Simulation summary

When GeO4V (space group I-4) is calculated with r2SCAN+U, the average spin moment ms per V site including the moments it induces is 1 Bohr magnetons.
We ran r2SCAN meta-GGA on NiPdSn2Ti2 (space group Pm) and found that its K/G is 2.13, its longitudinal sound velocity is 5.39 km/s, its shear wave velocity is 2.89 km/s, its average acoustic velocity is 3.23 km/s, its Debye temperature is 365 K and its lower limit of lattice thermal conductivity is 0.89 W/(m·K).
When Co2CuY2 (space group Immm) is calculated with r2SCAN meta-GGA, the density of states at the Fermi level is 0.52 per eV per atom.
When C12H16N2O5S (space group P-1) is calculated with r2SCAN+rVV10, the C 2p orbital occupancy per atom is 2.8, the occupied C 2p band center relative to the valence band maximum is -4.38 eV, the H 1s orbital occupancy per atom is 0.6, the occupied H 1s band center relative to the valence band maximum is -5.15 eV, the O 2p orbital occupancy per atom is 4.8 and the occupied O 2p band center relative to the valence band maximum is -3.05 eV.
We ran GW (G₀W₀@r2SCAN) on CuAu-ordered Ga0.5Al0.5As and found that its computed Eg (direct) is 2.14 eV, its renormalisation factor Z at the valence-band maximum is 0.78, its CBM quasiparticle weight Z is 0.79, its computed E_gap with SO coupling is 1.99 eV and its computed direct band gap with SOC is 2.04 eV.
We ran r2SCAN + spin-orbit coupling on Be2F8InRb (space group C2/m) and found that its magnitude of the valence-band spin splitting is 0.00 meV, its linear spin-splitting coefficient for holes is 0.00 eV Å, its conduction band spin-splitting energy is 0.00 meV and its linear spin-splitting coefficient of the conduction band is 0.00 eV Å.
We ran r2SCAN + spin-orbit coupling on C5H4Cl2N2O (space group Pna21) and found that its magnitude of the valence-band spin splitting is 3 meV and its conduction band spin-splitting energy is 0.00 meV.
We ran r2SCAN+rVV10 on CsCuGd2S3Te (space group Cmcm) and found that its Cu–S nearest-neighbor distance is 2.34 Å, its Gd–S nearest-neighbor distance is 2.70 Å, its Gd–Te nearest-neighbor distance is 3.14 Å and its Cs–S nearest-neighbor distance is 3.48 Å.
When MnOSe (space group Pnma) is calculated with HSE06 hybrid DFT, the computed Eg (direct) is 1.16 eV.
When ordered Sn0.5Ge0.5Cl2 (space group C2/m) is calculated with r2SCAN+rVV10, the distance to the convex hull is 102 meV/atom, the cohesive energy is 3.12 eV/atom, the ρ is 3.38 g/cm3 and the E_form (SOC) is -0.982 eV/atom.
We ran r2SCAN+rVV10 on C6H8O4 (space group P-1) and found that its avg. Bader vol. (C) is 8.1 Å³, its avg. Bader vol. (H) is 5.6 Å³ and its avg. Bader vol. (O) is 15.3 Å³.
We ran r2SCAN meta-GGA on BaSr12 (space group I4/m) and found that its density of states at the Fermi level is 0.75 per eV per atom.
We ran HSE06 hybrid DFT on CeEr3S6 (space group P21/m) (remark: 4f levels left out) and found that its computed Eg (direct) is 1.76 eV.
We ran r2SCAN meta-GGA on Al5Rh (space group I4/mcm) and found that its R(450 nm) is 55 %, its R(550 nm) is 58 %, its R(633 nm) is 56 % and its R(650 nm) is 56 %.
When AsBiIn2 (space group P-4m2) is calculated with r2SCAN+rVV10, the cell volume per atom is 32.7 Å³ per atom.
We ran r2SCAN meta-GGA on Rh3Zn2Sb (space group P-3m1) and found that its C11 is 286 GPa, its C12 is 150 GPa, its C13 is 130 GPa, its C33 is 293 GPa, its C44 is 37.7 GPa and its C14 is 27.9 GPa.
We ran HSE06 hybrid DFT on CeCsPdTe3 (space group Cmcm) and found that its computed energy band gap is 0.00 eV.
When Ag2PdSr3 (space group Pnma) is calculated with r2SCAN meta-GGA, the mean Bader effective charge QB of Sr is 1.28 e, the mean Bader effective charge QB of Pd is -1.27 e and the mean Bader effective charge QB of Ag is -1.29 e.
When Ga2Mg6Zn (space group C2/m) is calculated with r2SCAN meta-GGA, the Zn 3d orbital occupancy per atom is 10, the occupied Zn 3d band centre relative to EF is -7.56 eV, the Ga 4s orbital occupancy per atom is 1.7, the occupied Ga 4s band centre relative to EF is -6.24 eV, the Ga 4p orbital occupancy per atom is 3.6 and the occupied Ga 4p band centre relative to EF is -2.75 eV.
We ran r2SCAN+U shifted to the HSE06 gap on F5OV2 (space group P1) and found that its RI (long-wavelength limit) is 1.83, its high-frequency dielectric constant is 3.35, its refractive index at 589 nm is 1.95, its optical anisotropy Δn in the long-wavelength limit is 0.324, its birefringence Δn at 589 nm is 0.423 and its direct absorption onset at α = 1 μm⁻¹ is 2.70 eV.
We ran r2SCAN meta-GGA on Sc4ZnZr (space group P4/mmm) and found that its absolute value of the nuclear quadrupole coupling constant of zinc is 0.285 MHz and its highest ν_NQR(Zn) is 0.086 MHz.
We ran r2SCAN+U on BaMnO4Rb (space group Pnma) and found that its cell volume per atom is 17.1 Å³ per atom.
When AlCa2Ir2Zn3 (space group Cm) is calculated with r2SCAN meta-GGA, the ε2 at 0.5 eV excluding the intraband (Drude) term is 63, the ε2 at 0.75 eV excluding the intraband (Drude) term is 47, the ε2 at 1 eV excluding the intraband (Drude) term is 32, the ε2 at 1.25 eV excluding the intraband (Drude) term is 25, the ε2 at 1.5 eV excluding the intraband (Drude) term is 23 and the ε2 at 2 eV excluding the intraband (Drude) term is 23.
We ran r2SCAN meta-GGA on Li2O11Ta4 (space group R-3c) and found that its bulk modulus B0 is 170 GPa.
When Br6KNb (space group C2/c) is calculated with r2SCAN + spin-orbit coupling, the magnitude of the valence-band spin splitting is 0.00 meV, the linear spin-splitting coefficient for holes is 0.00 eV Å, the conduction band spin-splitting energy is 0.00 meV and the linear spin-splitting coefficient of the conduction band is 0.00 eV Å.
We ran r2SCAN meta-GGA on C3Ti5Zr (space group C2/m) and found that its ħω_p (intraband, unscreened) is 3.10 eV, its unscreened plasma energy (minimum over polarisation directions) is 2.77 eV, its energy of the lowest plasmon mode is 16.44 eV, its opaque-surface solar absorptance α_sol is 51 %, its luminous transmittance T_lum for a 10 nm thin film is 30 % and its energy width ΔE of the hyperbolic window is 0.00 eV.
We ran r2SCAN meta-GGA on CuNiScSn (space group F-43m) and found that its CIELAB lightness is 75, its CIELAB a* is 6, its yellowness (b*) is 6 and its colour coordinate C* (CIELAB) is 9.
We ran r2SCAN meta-GGA on Nb2RhTi3 (space group Cmmm) and found that its ε2 at 0.5 eV excluding the intraband (Drude) term is 129, its ε2 at 0.75 eV excluding the intraband (Drude) term is 64, its ε2 at 1 eV excluding the intraband (Drude) term is 49, its ε2 at 1.25 eV excluding the intraband (Drude) term is 41, its ε2 at 1.5 eV excluding the intraband (Drude) term is 29 and its ε2 at 2 eV excluding the intraband (Drude) term is 27.
We ran r2SCAN+rVV10 on Br5GeKPb (space group C2/c) and found that its Ge–Br nearest-neighbor distance is 2.54 Å, its Pb–Br nearest-neighbor distance is 2.94 Å and its K–Br nearest-neighbor distance is 3.22 Å.
We ran r2SCAN meta-GGA on Si5Sr4Zn3 (space group P-6m2) and found that its average interband contribution to Im(ε) in the 800–2500 nm range is 10.
We ran r2SCAN meta-GGA on Au5GaZn (space group Cmcm) and found that its computed energy band gap is 0.00 eV.
We ran r2SCAN+U on Cl6In2LiNp (space group C2/m) and found that its Js is 0.17 T.